Calculated properties

the study of adsorption in HSE06+D4 (starting from r²SCAN+rVV10's structures) predicts that the (100) surface of Na2GeSe3 (P21/c) has an adsorption energy of H by HSE06+D4 of 1.14 eV.

the study of adsorption in HSE06+D4 (starting from r²SCAN's structures) predicts that the (101) surface of ZnTiNb2O8 (P2) has an adsorption energy of OH by HSE06+D4 of 0.577 eV.